First-principles data

HISS run on tetragonal V3Rh2 intermetallic (space group I4/mmm), (101)-oriented surface, slab thickness = 8.6 Å finished: DOS within ~0.2 eV of E_F = 0.466 states/eV per atom
r²SCAN run on tetragonal scandium hafnium phosphide ScHfP2 (space group I41/amd) finished: DOS within ~0.2 eV of E_F = 0.323 states/eV per atom
r²SCAN run on tetragonal Zr4RuRh intermetallic (space group P4/mmm), (101)-oriented surface, slab thickness = 6.2 Å finished: DOS within ~0.2 eV of E_F = 0.829 states/eV per atom
PBEsol run on cubic Ba2GaSn6 intermetallic (space group Fm-3m), (110)-oriented surface, slab thickness = 14.4 Å finished: DOS within ~0.2 eV of E_F = 0.441 states/eV per atom
r²SCAN run on tetragonal ZrTiAg intermetallic (space group P4/nmm), (101)-oriented surface, slab thickness = 9.7 Å finished: DOS within ~0.2 eV of E_F = 1.170 states/eV per atom
PBEsol run on Zr2Si (space group P-62m), (10-10) surface, 12.7 Å film finished: DOS within ~0.2 eV of E_F = 0.956 states/eV per atom
MS-PBEl run on LiRuO3 (space group R3c) finished: DOS within ~0.2 eV of E_F = 0.554 states/eV per atom
HSE06 run on Y8IrZn2 (space group C2/m), (110) surface, 9.6 Å film finished: DOS within ~0.2 eV of E_F = 0.817 states/eV per atom
r²SCAN run on tetragonal Ti4NbRu5 intermetallic (space group P4/mmm), (110)-oriented surface, slab thickness = 6.5 Å finished: DOS within ~0.2 eV of E_F = 0.727 states/eV per atom
LDA run on hexagonal scandium cobalt germanide ScCo6Ge6 (space group P6/mmm), (10-11)-oriented surface, slab thickness = 7.5 Å finished: DOS within ~0.2 eV of E_F = 0.837 states/eV per atom
r²SCAN run on TaPd3, (10-10) film, about 14 Å thick ({10-10} on the underlying hexagonal axes), with Ni for the outermost Pd finished: DOS within ~0.2 eV of E_F = 0.525 states/eV per atom
HSE06 run on tetragonal La3ZnIn2 intermetallic (space group P4/mmm), (101)-oriented surface, slab thickness = 10.8 Å finished: DOS within ~0.2 eV of E_F = 0.696 states/eV per atom
rev-vdW-DF2 run on hexagonal ordered W0.75Mo0.25C (space group P-6m2), (11-20)-oriented surface, slab thickness = 5.8 Å finished: DOS within ~0.2 eV of E_F = 0.579 states/eV per atom
r²SCAN run on CrMnAl2 intermetallic, (110) film, about 10 Å thick, with gallium in place of the outermost aluminum (remark: doubtful) finished: DOS within ~0.2 eV of E_F = 0.467 states/eV per atom, spin polarization near E_F = 27.10 %, largest local magnetic moment (spin contribution) = 2.803 μ_B
HSE06 run on monoclinic Au4Sn2Bi3 intermetallic (space group C2/m), (010)-oriented surface, slab thickness = 6.3 Å finished: DOS within ~0.2 eV of E_F = 0.316 states/eV per atom
r²SCAN run on orthorhombic Au3Al2 intermetallic (space group Pnma), (100)-oriented surface, slab thickness = 11.9 Å finished: DOS within ~0.2 eV of E_F = 0.325 states/eV per atom